Computed values

HgMgSeTe (space group R3m) by r²SCAN => volume 31.4 Å³/atom
Ag2CoGeSe4 (space group Pmn21), spins up-up-down-down by rev-vdW-DF2 => density of states within about 0.4 eV of the Fermi level 0.460 states/eV per atom, largest spin moment on one atom 1.935 μB, energy relative to the parallel start -18.72 meV per Co atom
orthorhombic Fe3Pt2PdNi6 (space group Pmm2), at 5 GPa by r²SCAN-L => density of states within about 0.4 eV of the Fermi level 0.812 states/eV per atom, spin polarisation near the Fermi level -61.45 %, largest spin moment on one atom 3.070 μB
orthorhombic LaCe2In2 (space group Imm2) by r²SCAN => net magnetic moment 0.38 μB/atom
rhombohedral Na2ZrSO6 (space group R-3) by PBEsol => elastic constant C11 294.7 GPa, elastic constant C12 112.8 GPa, elastic constant C13 98.20 GPa, elastic constant C33 290.8 GPa
tetragonal Hf3Fe (space group P4/mmm) by LDA+SOC => net magnetic moment 0.06 μB/atom
hexagonal ZrCoGe (space group P6_3/mmc) by MACE-MPA-0 (machine-learned potential) => shear modulus (Hill average) 56.18 GPa, Young's modulus (Hill average) 148.5 GPa, elastic constant C11 247.6 GPa, elastic constant C12 133.7 GPa, elastic constant C13 100.9 GPa, elastic constant C33 147.4 GPa
orthorhombic CoAgCu6 (space group Pmm2) by PET-OMat-S (machine-learned potential) => formation energy 0.13 eV/atom
Zr2Ti2C3 (space group C2/m), +1.5% shear strain between [001] and [010] by r²SCAN => mean distance to the nearest neighbour 2.174 Å, shortest distance from Zr to its first shell of neighbours 2.293 Å, longest distance from Zr to its first shell of neighbours 2.396 Å
NbRuCoAl (space group Pmmm) by BEEF-vdW => orbital moment of the most magnetic element 0.041 μB
tetragonal Sc3Cu2Zn (space group P4/mmm) by PET-OMAD-S (machine-learned potential) => shear modulus (Hill average) 42.15 GPa, Young's modulus (Hill average) 108.5 GPa, elastic constant C11 121.9 GPa, elastic constant C12 67.25 GPa, elastic constant C13 67.10 GPa, elastic constant C33 119.2 GPa
tetragonal Sr2Ni4CuSb3 (space group P-4m2) by SevenNet-l3i5 (machine-learned potential) (remark: without LO-TO splitting) => highest zone-center phonon frequency 183 cm-1
hexagonal RbKHgSb (space group P-6m2) by r²SCAN => lattice constant a 5.634 Å, lattice constant c 11.33 Å, density 4.768 g/cm³, mean distance to the nearest neighbour 3.435 Å, shortest distance from Hg to another atom 3.253 Å
chalcopyrite ZnSnSb2, +1.5% uniaxial strain along [100] by HSE06 => calculated band gap 0.43 eV; vs experiment: unstrained ZnSnSb2 (chalcopyrite, I-42d): band gap 0.4 eV
monoclinic In6PBi2Sb3 (space group Cm), +1% uniaxial strain along [001] by r²SCAN => volume 34.7 Å³/atom
monoclinic ordered Sc2Te0.5Se2.5 (space group C2), +3.6% uniaxial strain along [100], other dimensions held by r²SCAN (remark: doubtful) => mean electron effective mass 1.29 m_e
hexagonal La2O3 (space group P-3m1), +2.4% shear strain between [0001] and [1-100] by PBEsol => energy relative to the unstrained cell 1.877 meV/atom, shear stress 1.582 GPa
tetragonal La3O4At (space group P4/mmm) by PBEsol => onset of strong absorption (10 per μm) 3.849 eV, reflectance at 589 nm 17.98 %, refractive index at 589 nm 2.472, extinction coefficient at 589 nm 0.000, refractive index at 193 nm 1.957, extinction coefficient at 193 nm 1.399
monoclinic Pd8Zn2P (space group C2/m) by PET-OMat-S (machine-learned potential) => volume 15.1 Å³/atom
La8Pt2Se2TeS3 (space group C2/m), -2.25% biaxial strain in the (100) plane, other dimensions held by PET-OMAD-S (machine-learned potential) => energy relative to the unstrained cell 17.92 meV/atom, mean in-plane stress, positive in tension -5.189 GPa
orthorhombic H5AsCl2 (space group Imm2) by SevenNet-l3i5+D3(BJ) (machine-learned potential) => volume 18.9 Å³/atom
Ti4Mn3Rh (space group P4/mmm) by PBEsol => density of states within about 0.2 eV of the Fermi level 0.827 states/eV per atom
tetragonal CaNiSnGe2 (space group I4mm) by SevenNet-l3i5 (machine-learned potential) => formation energy -0.41 eV/atom
tetragonal WCo2Pt (space group I-4m2), no spin by r²SCAN => calculated band gap 0.00 eV
monoclinic CsIBr (space group Cm), Cm order with 100% unlike pairs by HISS => calculated band gap 3.15 eV
hexagonal NbPd3Ge2 (space group P6_3/mmc), on the lattice of NbNi3Ge2 by AM05 => density of states within about 0.4 eV of the Fermi level 0.575 states/eV per atom
CoPd (space group R-3m), at 12 GPa by PBEsol => net magnetic moment 1.06 μB/atom; vs experiment: CoPd (phase not stated) at ambient pressure: saturation moment per atom 1.16 μB
C14H12N2Se4 (space group P-1), at 2 GPa by r²SCAN+D3(BJ) (remark: doubtful) => hole mass (harmonic mean over directions) 2.113 m_e
SrPdZnAs2 (space group I-4m2) by r²SCAN => calculated band gap 0.00 eV
ε-FeSi (space group P213) by HSE06 => calculated band gap 1.50 eV; vs experiment: band gap 0.06 eV (cubic, approximate, below 100 K; gap closes at higher temperature)
monoclinic InZr4TiN4 (space group Cm) by r²SCAN => volume 14.3 Å³/atom
hexagonal Ti4MoCN2 (space group P-6m2) by GFN1-xTB (tight binding) => lowest optical phonon at the zone centre (negative if imaginary) 78.14 cm⁻¹